| Compound | Case | Theory | Remark | Result |
|---|---|---|---|---|
| amorphous In-Zn oxide (In:Zn = 1:1) | metal with a share of the trapped electrons at an O vacancy holding one H (charge -1; with two electrons trapped on metals) | LAK ΔSCF on r2SCAN geometries | not checked against measurements; a learned potential made the glass; most sites may ionize in a larger cell; some sites aren't minima in HSE06; most sites are probably less stable than at charge +1 | 1σ width of the In 3d core-level shift (CLS) distribution for the 8 sites where that species is In 0.25 eV |
| amorphous In-Ga oxide (In:Ga = 2:1) | metal with a share of the trapped electrons at an O vacancy holding one H (charge -1; with two electrons trapped on metals) | HSE06 ΔSCF on r2SCAN geometries | not checked against measurements; a learned potential made the glass; some sites may ionize in a larger cell; most sites are probably less stable than at charge +1 | 1σ width of the In 3d core-level shift (CLS) distribution for the 5 sites where that species is In 0.24 eV |
| amorphous mixed oxide of indium, gallium and zinc in the atomic proportions 10:1:1 | nearest metal to an H on metal at an O vacancy holding one H (charge -1; with two electrons trapped on metals) | HSE06 ΔSCF on r2SCAN geometries | not checked against measurements; a learned potential made the glass; most sites may ionize in a larger cell; some sites include a lasting rearrangement of the glass; most sites are probably less stable than at charge +1 | 1σ width of the In 3d core-level shift (CLS) distribution for the 7 sites where that species is In 0.14 eV |
| amorphous mixed oxide of indium, gallium and zinc in the atomic proportions 2:1:3 | metal with a share of the trapped electrons at an O vacancy holding one H (charge -1; with two electrons trapped on metals) | r2SCAN ΔSCF | not checked against measurements; a learned potential made the glass; some sites may ionize in a larger cell; some sites include a lasting rearrangement of the glass; most sites are probably less stable than at charge +1 | 1σ width of the In 3d core-level shift (CLS) distribution for the 8 sites where that species is In 0.17 eV |
| amorphous mixed oxide of indium, gallium and zinc in the atomic proportions 4:1:1 | metal with a share of the trapped electrons at interstitial H (charge -1; with two electrons trapped on metals) | LAK ΔSCF on r2SCAN geometries | not checked against measurements; a learned potential made the glass; some sites may ionize in a larger cell; some sites aren't minima in HSE06; most sites include a lasting rearrangement of the glass; most sites are probably less stable than at charge +1 | 1σ width of the In 3d core-level shift (CLS) distribution for the 23 sites where that species is In 0.22 eV |
| amorphous mixed oxide of indium, gallium and zinc in the atomic proportions 5:1:6 | metal with a share of the trapped electrons at interstitial H (charge -1; with two electrons trapped on metals) | LAK ΔSCF on r2SCAN geometries | not checked against measurements; a learned potential made the glass; most sites may ionize in a larger cell; some sites aren't minima in HSE06; most sites include a lasting rearrangement of the glass; most sites are probably less stable than at charge +1 | 1σ width of the In 3d core-level shift (CLS) distribution for the 17 sites where that species is In 0.18 eV; 1σ width of the Zn 2p core-level shift (CLS) distribution for the 7 sites where that species is Zn 0.33 eV |
| amorphous mixed oxide of indium, gallium and zinc in the atomic proportions 2:1:2 | metal atom (of those within 4 Å) whose 1s level changes most at an O vacancy (charge +2) | LAK ΔSCF on r2SCAN geometries | not checked against measurements; a learned potential made the glass; some sites include a lasting rearrangement of the glass | 1σ width of the In 3d core-level shift (CLS) distribution for the 9 sites where that species is In 0.23 eV; 1σ width of the Zn 2p core-level shift (CLS) distribution for the 5 sites where that species is Zn 0.60 eV |
| amorphous mixed oxide of indium, gallium and zinc in the atomic proportions 3:1:1 | nearest metal to an H on metal at interstitial H (charge -1) | LAK ΔSCF on r2SCAN geometries | not checked against measurements; a learned potential made the glass; most sites include a lasting rearrangement of the glass; most sites probably have a lower form | 1σ width of the In 3d core-level shift (CLS) distribution for the 10 sites where that species is In 0.20 eV |
| amorphous In-Ga oxide (In:Ga = 3:1) | metal with a share of the trapped electrons at an O vacancy holding one H (charge -1; with two electrons trapped on metals) | LAK ΔSCF on r2SCAN geometries | not checked against measurements; a learned potential made the glass; most sites may ionize in a larger cell; some sites include a lasting rearrangement of the glass; most sites are probably less stable than at charge +1 | 1σ width of the In 3d core-level shift (CLS) distribution for the 11 sites where that species is In 0.31 eV |